Computed values

compound, system, functional, remark, total-energy change from separated reactants to separated products [eV]
a Si dangling bond (backed by two Si and one Ge) near the interface of HfO2/SiO2 on Si0.75Ge0.25(001) strained to Si, "0.4 Å into the Si0.75Ge0.25 from interface 1, the upper (001) face of Si0.75Ge0.25 against SiO2, total charge 0, reaction: Si• + H2 → Si-H + H", r²SCAN+rVV10, one path at one site in one model; the same calculation in HSE06 missed its lab check, 1.18
SiO2 on Si(001), "Si dangling bond (backed by three Si, a centre of the Pb family) near the interface, 0.9 Å into the Si from interface 1, total charge 0, reaction: Si• + H2 → Si-H + H", RPBE, one path at one site in one model; the same calculation in HSE06 missed its lab check, 1.23
Si dangling bond with three Si back-bonds in the near-interface region of Si(001) covered by HfSiO4, "0.6 Å into the Si from interface 1, the upper (001) face of Si against HfSiO4, total charge 0, reaction: Si• + HF → Si-F + H", DFT-r2SCAN, one path at one site in one model; not checked against measurements, 0.41